DFT results

Within r²SCAN+rVV10, RbSn3As3 (Pnma) is found to have a band centre from the valence band top (filled shells, As 4s) of -10.69 eV, an electrons per atom (filled shells, As 4p) of 3.7 and a band centre from the valence band top (filled shells, As 4p) of -2.85 eV.
Within HSE, EuThF6 (Cmme, orthorhombic) is found to have a calculated least direct gap of 3.41 eV and a calculated band gap with spin-orbit coupling of 3.09 eV.
Within r²SCAN+rVV10, Pd2S3 (Cmcm, orthorhombic) is found to have a hole mass (along a) of 0.18 m_e, a hole mass (along b) of 2.5 m_e and a hole mass (along c) of 5.0 m_e.
Within r²SCAN, YAg2In (Fm-3m, cubic) is found to have an elastic constant (C11) of 102 GPa, an elastic constant (C12) of 77.3 GPa and an elastic constant (C44) of 44.9 GPa.